cubic hafnium nitride (HfN) (Fm-3m), iodine trapped by the nitrogen vacancy, I next to 6 Hf and 12 N, including the vacancy's formation, I taken from HI with release of H2, removed N referred to the pure element; r²SCAN+rVV10 on rescaled r²SCAN geometries (remark: not checked against measurements; the small cell strains the trapped impurity, raising its energy); solution energy without ZPE correction: 11.85 eV; dissolution energy with r2SCAN zero-point correction: 11.89 eV
Pca2₁ Hf0.5Zr0.5O2 with 3.12% La on cation sites and 1.56% F on anion sites, stress-free, one quasi-random Zr16Hf15LaO63F cell, uniform polarization reversal with oxygen crossing the cation planes, through Pbcm; DFT (r2SCAN) (remark: not checked against measurements); energy barrier for polarization reversal: 154.3 meV per formula unit; relative energy of the reversed state (initial state = 0, dopants not redistributed): 0.6 meV per formula unit; Ps along c (ΔP/2): 67.8 μC cm⁻²
(Ca, Ta) co-doped monoclinic Hf0.5Zr0.5O2 (P21/c) with 3.12% Ca and 6.25% Ta on the cation sites, stress-free, one quasi-random Zr15Hf14Ta2CaO64 cell; DFT (PBEsol) (remark: not checked against measurements); pseudocubic lattice parameter, shortest axis: 5.110 angstrom; intermediate pseudocubic lattice constant: 5.194 angstrom; largest of the three pseudocubic cell lengths: 5.281 angstrom
β-silicon nitride, Hg_Si defect, charge +1, spin 3/2, about C1 symmetry, nucleus: Hg with 4 N at 2.04 to 2.15 Å, part of the defect, 2.13 Å from the atom with the most spin; r²SCAN on HSE06 geometries (remark: the ground state is unsure; the isotropic part lacks core polarization); isotropic ¹⁹⁹Hg hyperfine coupling a: -401 MHz; anisotropic ¹⁹⁹Hg hyperfine constant b (A∥ = a + 2b): 15.7 MHz
gas-phase insertion reaction of SiF2 with MoBr4 giving Mo(SiBrF2)Br3; ωB97X-D3(BJ); change in entropy from reactants to products at 298 K and 1 bar: -158.6 J/(mol K); reaction zero-point energy change ΔE_ZPE: 7.5 kJ mol⁻¹
amorphous indium gallium zinc oxide with an atomic ratio of In:Ga:Zn = 1:2:1, O atom (bonded to 1 Ga and 2 Zn; to 1 In, 1 Ga and 2 Zn without the defect; 3.24 Å from the defect) at interstitial H (charge -1; as a hydroxyl; nearest metals Ga at 2.4 Å, Zn at 2.6 Å, In at 3.0 Å, Ga at 3.1 Å and Ga at 3.5 Å); LAK on r²SCAN geometries (remark: such values missed their lab check; a learned potential made the glass; it may ionize in a larger cell; metals trap two of the electrons, and in HSE06 such forms are almost never as stable as charge +1); ¹⁷O C_Q: 5.25 MHz
the gas-phase ligand exchange RuO(CH3)2F2 + Al(CH3)3 → RuO(CH3)3F + Al(CH3)2F; ωB97M-V//ωB97X-D3(BJ) (remark: not checked against measurements); 298 K reaction enthalpy: -165.2 kJ mol⁻¹; ΔrG(100 °C, 1 bar): -167.8 kJ mol⁻¹; ΔrG(200 °C, 1 bar): -168.6 kJ mol⁻¹; ΔrG(300 °C, 1 bar): -169.2 kJ mol⁻¹; ΔrG(400 °C, 1 bar): -169.9 kJ mol⁻¹
the aqueous cleavage of the Si-O bond of SiF3-OSiH3 (a cluster model of SiO2) by H3PO4, 2 further explicit waters, etchant at 1 mol/L, associative path; r²SCAN-D4/SMD//B3LYP-D4 (remark: this method missed its lab check); ΔG(separated reactants → adduct Int4) at 25 °C: 32.7 kJ mol⁻¹; relative Gibbs energy of transition state 5 (Si–O scission, 25 °C, separated reactants = 0): 45.7 kJ mol⁻¹; Gibbs free energy of the product complex relative to the separated reactants at 25 °C: 27.1 kJ mol⁻¹